At the LAK on r2SCAN geometries level, an O atom (bonded to 2 In and 2 Zn; 3.38 Å from the defect) at interstitial H (charge +1; as a hydroxyl; nearest metals Ga at 2.5 Å, In at 2.7 Å, Zn at 2.7 Å, Zn at 2.7 Å and Zn at 2.9 Å) in amorphous In-Ga-Zn oxide (In:Ga:Zn = 1:1:2) (remark: such values missed their lab check; a learned potential made the glass) shows a quadrupole coupling C_Q of ¹⁷O of 2.08 MHz.
At the LAK on r2SCAN geometries level, an O atom (bonded to 3 In and 1 Ga; 3.26 Å from the defect) at an O vacancy (charge +2; the missing O was bonded to 2 In and 1 Ga; nearest metals Ga at 2.0 Å, In at 2.0 Å, In at 2.5 Å, In at 3.4 Å and In at 3.4 Å) in amorphous ternary oxide containing indium and gallium in a mole ratio of 2 to 1 (remark: such values missed their lab check; a learned potential made the glass) shows a quadrupole coupling C_Q of ¹⁷O of 4.12 MHz.
At the LAK on r2SCAN geometries level, an O atom (bonded to 3 In; 3.98 Å from the defect) at an O vacancy holding one H (charge +1; as H on metal; the missing O was bonded to 3 In and 1 Zn; nearest metals In at 2.2 Å, In at 2.3 Å, Zn at 2.7 Å, In at 2.7 Å and Zn at 3.6 Å) in a-In–Ga–Zn–O with cation ratio In:Ga:Zn = 10:1:1 (remark: such values missed their lab check; a learned potential made the glass) shows a quadrupole coupling C_Q of ¹⁷O of 4.14 MHz.
At the r2SCAN level, an O atom (bonded to 1 In and 2 Ga; 3.66 Å from the defect) at interstitial H (charge -1; as a hydroxyl; nearest metals Ga at 2.3 Å, Ga at 2.5 Å, Ga at 2.6 Å, Ga at 2.7 Å and Ga at 2.9 Å) in amorphous ternary oxide containing indium and gallium in a mole ratio of 1 to 5 (remark: such values missed their lab check; a learned potential made the glass; metals trap two of the electrons, and in HSE06 such forms are almost never as stable as charge +1; includes a lasting rearrangement of the glass) shows a quadrupole coupling C_Q of ¹⁷O of 5.17 MHz and a field-gradient asymmetry η of 0.57.
According to HSE06 on r2SCAN geometries, an O atom (bonded to 2 In and 2 Ga; 3.90 Å from the defect) at an O vacancy holding two H (charge +2; as one H on metal and a hydroxyl; the missing O was bonded to 2 In and 1 Zn; nearest metals In at 1.8 Å, Zn at 2.5 Å, Zn at 2.7 Å, In at 2.8 Å and Zn at 3.2 Å) in amorphous In-Ga-Zn oxide (In:Ga:Zn = 2:1:2) (remark: such values missed their lab check; a learned potential made the glass; the structure isn't a minimum in HSE06; includes a lasting rearrangement of the glass; the sign means little, as η is near 1) has a quadrupole coupling C_Q of ¹⁷O of -1.47 MHz.
At the LAK on r2SCAN geometries level, an O atom (bonded to 1 In and 2 Zn; 3.49 Å from the defect) at interstitial H (charge -1; as H on metal; nearest metals Zn at 1.7 Å, In at 1.9 Å, Zn at 2.9 Å, Zn at 3.3 Å and Zn at 3.4 Å) in amorphous ternary oxide containing indium and zinc in a mole ratio of 1 to 1 (remark: such values missed their lab check; a learned potential made the glass; usually not the lowest form at this charge; includes a lasting rearrangement of the glass) shows a quadrupole coupling C_Q of ¹⁷O of 4.74 MHz.
According to r2SCAN, an O atom (neighbours Zn at 1.95 Å (which has 4 O), In at 2.11 Å (5 O), In at 2.15 Å (5 O); 2.57 Å from the defect) at interstitial H (charge -1; as H on metal; nearest metals In at 1.8 Å, In at 2.3 Å, In at 2.7 Å, In at 3.0 Å and Ga at 3.2 Å) in a-In–Ga–Zn–O with cation ratio In:Ga:Zn = 3:1:1 (remark: such values missed their lab check; a learned potential made the glass; usually not the lowest form at this charge) has a quadrupole coupling C_Q of ¹⁷O of 4.23 MHz and a field-gradient asymmetry η of 0.85.
At the r2SCAN level, an O atom (bonded to 2 Ga and 1 Zn; 3.17 Å from the defect) at an O vacancy (charge 0; the missing O was bonded to 2 Ga and 1 Zn; nearest metals Ga at 1.4 Å, Ga at 1.7 Å, Zn at 2.3 Å, Ga at 3.1 Å and Ga at 3.1 Å) in amorphous ternary oxide containing gallium and zinc in a mole ratio of 2 to 1 (remark: such values missed their lab check; a learned potential made the glass) shows a quadrupole coupling C_Q of ¹⁷O of 4.94 MHz and a field-gradient asymmetry η of 0.33.
According to LAK on r2SCAN geometries, an O atom (bonded to 1 In and 2 Ga; 3.44 Å from the defect) at an O vacancy holding one H (charge +1; as H on metal; the missing O was bonded to 3 In; nearest metals In at 2.0 Å, In at 2.1 Å, In at 2.4 Å, Ga at 3.1 Å and Zn at 3.3 Å) in amorphous In-Ga-Zn oxide (In:Ga:Zn = 2:3:1) (remark: such values missed their lab check; a learned potential made the glass) has a quadrupole coupling C_Q of ¹⁷O of 3.96 MHz.
At the r2SCAN level, an O atom (of a hydroxyl; neighbours Zn at 1.96 Å (which has 4 O), Zn at 2.04 Å (4 O), Zn at 2.12 Å (4 O); H at 0.979 Å; 0.98 Å from the defect) at interstitial H (charge +1; as a hydroxyl; nearest metals Zn at 2.4 Å, Zn at 2.4 Å, Zn at 2.6 Å, Ga at 2.7 Å and Zn at 2.7 Å) in amorphous ternary oxide containing gallium and zinc in a mole ratio of 1 to 1 (remark: such values missed their lab check; a learned potential made the glass; includes a lasting rearrangement of the glass) shows a quadrupole coupling C_Q of ¹⁷O of -5.30 MHz and a field-gradient asymmetry η of 0.88.
At the r2SCAN level, an O atom (bonded to 1 Ga and 2 Zn; 3.21 Å from the defect) at interstitial H (charge +1; as a hydroxyl; nearest metals Ga at 2.4 Å, In at 2.6 Å, Zn at 2.7 Å, Ga at 2.9 Å and Zn at 3.4 Å) in amorphous InGaZnO4 of low density (5.24 g/cm³) (remark: such values missed their lab check; a learned potential made the glass) shows a quadrupole coupling C_Q of ¹⁷O of 4.66 MHz and a field-gradient asymmetry η of 0.41.
At the LAK on r2SCAN geometries level, an O atom (bonded to 3 Ga; 2.77 Å from the defect) at an O vacancy holding one H (charge +1; as H on metal; the missing O was bonded to 1 Ga and 3 Zn; nearest metals Ga at 1.8 Å, Zn at 2.3 Å, Zn at 2.4 Å, Zn at 2.5 Å and Zn at 3.6 Å) in amorphous ternary oxide containing gallium and zinc in a mole ratio of 1 to 2 (remark: such values missed their lab check; a learned potential made the glass) shows a quadrupole coupling C_Q of ¹⁷O of 5.35 MHz.
At the HSE06 on r2SCAN geometries level, an O atom (bonded to 1 In and 2 Ga; to 2 In and 2 Ga without the defect; 2.96 Å from the defect) at an O vacancy holding one H (charge -1; as H on metal; the missing O was bonded to 3 Ga; nearest metals Ga at 1.6 Å, Ga at 2.1 Å, Ga at 2.9 Å, In at 3.1 Å and In at 3.4 Å) in amorphous ternary oxide containing indium and gallium in a mole ratio of 1 to 2 (remark: such values missed their lab check; a learned potential made the glass; metals trap two of the electrons, and in HSE06 such forms are almost never as stable as charge +1; includes a lasting rearrangement of the glass) shows a quadrupole coupling C_Q of ¹⁷O of 6.38 MHz.
At the r2SCAN with semicore states level, an O atom (bonded to 1 Ga and 3 Zn at 1.88 to 2.01 Å) in amorphous Ga-Zn oxide (Ga:Zn = 1:5) (defect-free, quenched sample 7) (remark: such values missed their lab check; a learned potential made the glass) shows a quadrupole coupling C_Q of ¹⁷O of 1.43 MHz.
According to LAK on r2SCAN geometries, an O atom (bonded to 4 In at 2.09 to 2.41 Å) in In₂O₃ (amorphous) (pristine, quenched model 5) (remark: such values missed their lab check; a learned potential made the glass) has a quadrupole coupling C_Q of ¹⁷O of -2.83 MHz.
According to r2SCAN, an O atom (bonded to 2 In and 1 Ga; 3.12 Å from the defect) at an O vacancy (charge 0; the missing O was bonded to 2 In and 1 Ga; nearest metals In at 1.6 Å, Ga at 1.6 Å, In at 2.3 Å, In at 3.2 Å and Ga at 3.5 Å) in amorphous ternary oxide containing indium and gallium in a mole ratio of 3 to 1 (remark: such values missed their lab check; a learned potential made the glass) has a quadrupole coupling C_Q of ¹⁷O of 3.28 MHz and a field-gradient asymmetry η of 0.78.